Pm-3m LuMg(100) on Fm-3m Cu(111), fit 4 was studied in r2SCAN+rVV10, where its work of separation equals 3.07 J m⁻², its shortest interfacial contact distance equals 2.54 Å and its contact potential difference equals -1.67 eV.
Zr3N2 [R-3c] was studied in r2SCAN, where its exothermicity of the reaction with Mg(s) equals 0.00 eV per Mg atom and its first-stage gravimetric Mg uptake capacity equals 0.0 %.
Within r2SCAN+rVV10 with HSE06 band edges, tetragonal barium titanate (100) covered by tetragonal Ba2ZrO4(001) is found to have a valence band offset ΔEv (positive if lower in BaTiO3) of -0.313 eV and a conduction band offset ΔEc (positive if lower in BaTiO3) of 1.01 eV.
Within r2SCAN+rVV10, the perovskite praseodymium scandate (100)/cubic strontium titanate (110) interface is found to have a work of separation of 2.95 J m⁻², a shortest interfacial contact distance of 1.98 Å and an interface dipole Δ of -0.345 eV.
Within r2SCAN+rVV10, the fcc nickel(111)/body-centered tetragonal indium(101) interface is found to have a work of separation of 2.57 J m⁻², a shortest interfacial contact distance of 2.48 Å and a contact potential difference of 0.878 eV.
Experimentally, Ir on GaN has a Schottky barrier for electrons of 1.12 eV. cubic iridium(100) on top of hexagonal gallium nitride (11-20) was studied in r2SCAN+rVV10 with HSE06 band edges (remark: this method failed a lab check: a barrier's change between two metals on one substrate), where its electron injection barrier equals 1.49 eV and its hole injection barrier equals 1.71 eV.
cubic cadmium sulfide (100) covered by cubic lithium bromide (100) was studied in r2SCAN+rVV10 with HSE06 band edges, where its valence band offset ΔEv (positive if lower in CdS) equals -0.723 eV and its conduction band offset ΔEc (positive if lower in CdS) equals 3.30 eV.
Pmmn RuB2(110) on I-4 ZnGa2S4(100) was studied in r2SCAN+rVV10, where its shortest interfacial contact distance equals 1.83 Å and its interface dipole Δ equals -0.296 eV.
Within r2SCAN+rVV10 with HSE06 band edges, P-4m2 Ga2AsP(100) [zincblende (110)] on F-43m BAs(110) is found to have a valence band offset ΔEv (positive if lower in BAs) of -0.404 eV and a conduction band offset ΔEc (positive if lower in BAs) of -0.399 eV.
Within r2SCAN, Pr2InH2(102) surface [I4/mmm] is found to have an E_surf of 1.0 J m⁻².
Pm-3m SrZrO3(110) on Pm-3m BaSnO3(110), fit 3 was studied in r2SCAN+rVV10, where its work of separation equals 1.84 J m⁻², its shortest interfacial contact distance equals 2.03 Å and its interface dipole Δ equals -0.254 eV.
Within r2SCAN+rVV10, a copper(111) coating on dititanium nitride (111) (anti-rutile structure) is found to have a work of separation of 2.80 J m⁻², an interfacial work of adhesion (bounded above by 2γ of the metal) of 2.80 J m⁻², a contact angle θ of 59.2 degrees and an interface distance d_int of 2.12 Å.